First-principles data

amorphous InGaZnO4 of low density (5.24 g/cm³), O atom (bonded to 2 In and 2 Zn; 3.97 Å from the defect) at an O vacancy (charge 0; the missing O was bonded to 1 Ga and 2 Zn; nearest metals Ga at 1.6 Å, Zn at 1.7 Å, Zn at 2.1 Å, Zn at 2.9 Å and Ga at 3.0 Å) by r²SCAN (remark: such values missed their lab check; a learned potential made the glass; includes a lasting rearrangement of the glass) -> ¹⁷O C_Q -1.15 MHz, asymmetry ηQ of the quadrupole coupling tensor 0.53